Computed values

compound & system & method & remark & transition-state destabilization relative to the clean surface, both energies referenced to the gas (positive = less stable) [eV] \\
\hline
Ti(CH$_{3}$)Cl$_{3}$* + H* → Ti(CH$_{3}$)Cl$_{2}$* + HCl* on Al-terminated Al$_{3}$Ti(110) with a H precoverage of 17.1 per nm² & 1.4 nm² of surface per periodic cell & rev-vdW-DF2 & this method missed its lab check on clean surfaces' barriers; the barrier may be too high, as the path starts above the reactants' lowest state; the surface itself rearranges; the layer rearranges into a higher form than its reference, and a lower one may exist; the search may have missed a lower arrangement of the layer; a lower path, on which other bonds change too, may exist; it binds differently on the clean surface & 1.74 \\
reaction HCOOH* → HCO* + OH* on Ru(0001) precovered with 1.3 cod per nm² & 1.59 nm² cell, cod: 1,5-cyclooctadiene & RPBE//rev-vdW-DF2 & the clean surface's cell may differ in width & 0.06 \\
SiH$_{2}$I$_{2}$* → SiH$_{2}$I* + I* step on Si-terminated t-MoSi$_{2}$(112) at a (CH$_{3}$)$_{3}$CN precoverage of 2.4 nm⁻² & 1.65 nm² of surface per periodic cell & r2SCAN+rVV10//rev-vdW-DF2 & the same calculation in rev-vdW-DF2 missed its lab check on clean surfaces' barriers; the clean surface's cell may differ in width & 0.44 \\
the reaction Ir(acac)3* → Ir(CH3C(O)CC(CH3)O)(acac)2* + H* on Ir(211) precovered with 2.2 Si per nm² & 1.82 nm² cell, acac: acetylacetonate & r2SCAN+rVV10//rev-vdW-DF2 & the same calculation in rev-vdW-DF2 missed its lab check on clean surfaces' barriers; the barrier may be far too high, as the path may not begin at the reactant's lowest pose; the clean surface was searched harder than the layer & 0.72 \\
reaction Al(C2H5)3* → Al(C2H5)2* + C2H5* on Al-terminated γ-TiAl(110) precovered with 6.6 I per nm² & 1.37 nm² of surface per periodic cell & r2SCAN+rVV10//rev-vdW-DF2 & the same calculation in rev-vdW-DF2 missed its lab check on clean surfaces' barriers; the surface itself rearranges; may include a further rebuilding of the surface; only an estimate, as no saddle converged; the slab's lower magnetic state isn't used; it binds differently on the clean surface & 2.03 \\
reaction Mo((CH$_{3}$)$_{3}$CN)2Cl$_{2}$* → Mo(CH$_{3}$C(CH$_{2}$)(CH$_{3}$)N)((CH$_{3}$)$_{3}$CN)Cl$_{2}$* + H* on Mo(110) precovered with 11.4 Si per nm² & 1.75 nm² of surface per periodic cell & r2SCAN+rVV10//rev-vdW-DF2 & the same calculation in rev-vdW-DF2 missed its lab check on clean surfaces' barriers; the surface itself rearranges; the clean surface was searched harder than the layer & 4.11 \\
the reaction SiH3Cl* → SiH3* + Cl* on Co/Si-terminated CoSi(100) precovered with 0.6 iPr-dad per nm² & 1.56 nm² cell, iPr-dad: 1,4-diisopropyl-1,4-diazabutadiene & optB88-vdW//rev-vdW-DF2 & the same calculation in rev-vdW-DF2 missed its lab check on clean surfaces' barriers; the clean surface's value is doubtful; the clean surface's cell may differ in width & -0.14 \\
the reaction RhH(CO)4* → Rh(CO)4* + H* on Rh(111) precovered with 6.0 CO per nm² & 1.01 nm² cell & r2SCAN+rVV10//rev-vdW-DF2 & the same calculation in rev-vdW-DF2 missed its lab check on clean surfaces' barriers; the layer rearranges into a higher form than its reference, and a lower one may exist; the clean surface was searched harder than the layer; the slab's lower magnetic state isn't used; it binds differently on the clean surface; the clean surface's value is doubtful & 0.59 \\
reaction Si2Cl6* → 2 SiCl3* on Ni-terminated δ-Ni2Si(100) (axes b < a < c) precovered with 3.8 Cl per nm² & 1.05 nm² of surface per periodic cell & RPBE//rev-vdW-DF2 & the barrier may be too high, as the path starts above the reactants' lowest state; the surface itself rearranges; the layer rearranges into a higher form than its reference, and a lower one may exist; only an estimate, as no saddle converged; the clean surface's value is doubtful & 0.85 \\
Si$_{3}$H$_{8}$* dissociation to SiH$_{3}$SiH$_{2}$SiH$_{2}$* + H* on the (111) face of Si-terminated CoSi$_{2}$ carrying 1.8 PF$_{3}$ per nm² & 1.12 nm² of surface per periodic cell & rev-vdW-DF2 & this method missed its lab check on clean surfaces' barriers; the clean surface's value is doubtful; it binds differently on the clean surface & 0.12 \\
reaction SiHCl3* → SiHCl2* + Cl* on Si-terminated MnP-type RhSi(011) (axes b < a < c) precovered with 3.8 PF3 per nm² & 1.58 nm² of surface per periodic cell & optB88-vdW//rev-vdW-DF2 & the same calculation in rev-vdW-DF2 missed its lab check on clean surfaces' barriers; the clean surface's value is doubtful; it binds differently on the clean surface & 1.17 \\
SiH$_{3}$N(CH$_{3}$)$_{2}$* splitting into N(CH$_{3}$)$_{2}$* and SiH$_{3}$* on the (111) facet of C54-TiSi$_{2}$, Si-terminated, with 8.8 Br per nm² preadsorbed & 1.36 nm² of surface per periodic cell & RPBE//rev-vdW-DF2 & the layer has a lower arrangement that the search missed; the surface itself rearranges; the layer rearranges into a higher form than its reference, and a lower one may exist; the search may have missed a lower arrangement of the layer; may include a further rebuilding of the surface; the layer is metastable; only an estimate, as no saddle converged; it binds differently on the clean surface; the clean surface's value is doubtful & 3.45 \\